Task: estimate the r2SCAN meta-GGA result for monoclinic Nb2Ba2O7 (C2/m).
Answer: CBM effective mass 0.58 mₑ

Q: What does TPSS give for trigonal ordered Rb0.5K1.5NaAs (P3m1) (remark: doubtful: the gap is so narrow that the bands may be inverted)?
A: The CBM effective mass is 0.10 mₑ.

Task: estimate the r2SCAN-L result for orthorhombic Cd2Hg2CaS5 (Imm2).
Answer: CBM effective mass 0.16 mₑ

Q: What does DFT (PBEsol) give for Be2Cd3Te5 (I-4m2)?
A: The CBM effective mass is 0.12 mₑ.

Q: What does r2SCAN meta-GGA give for trigonal ordered Hg0.25Zn0.75Se0.25Te0.75 (P3m1) (remark: doubtful: the gap is so narrow that the bands may be inverted)?
A: The CBM effective mass is 0.07 mₑ.

Q: What does TASK give for cubic RhRbCs2Cl6 (Fm-3m)?
A: The CBM effective mass is 1.30 mₑ.

Task: estimate the DFT (PBEsol) result for monoclinic AgSeO3 (P21/m) (remark: doubtful: two programs disagree under PBEsol).
Answer: CBM effective mass 3.77 mₑ

Q: What does DFT-LDA give for rhombohedral NaScSSe (R3m)?
A: The CBM effective mass is 0.86 mₑ.

Task: estimate the DFT (PBEsol) result for Hf2TiSiC4 (P3m1).
Answer: CBM effective mass 0.48 mₑ

Q: What does GLLB-SC give for Ba2TeI2 (R-3m)?
A: The CBM effective mass is 0.69 mₑ.

Q: What does PBEsol+D3(BJ) give for rhombohedral Zn3Cd3MgS7 (R3m)?
A: The CBM effective mass is 0.16 mₑ.

Task: estimate the r2SCAN meta-GGA result for orthorhombic ordered Ga0.75Al0.25P0.5Sb0.5 (Amm2) (remark: doubtful).
Answer: CBM effective mass 0.09 mₑ

Q: What does TASK give for monoclinic Bi2AgPO6 (P2/m)?
A: The CBM effective mass is 1.58 mₑ.

Task: estimate the LMBJ result for B5P4Sb (Imm2) (remark: doubtful).
Answer: CBM effective mass 0.32 mₑ

Task: estimate the GLLB-SC result for rhombohedral CaBaPCl (R3m).
Answer: CBM effective mass 0.55 mₑ

Q: What does DFT (PBEsol) give for LiZn2AlS4 (I-42m)?
A: The CBM effective mass is 0.24 mₑ.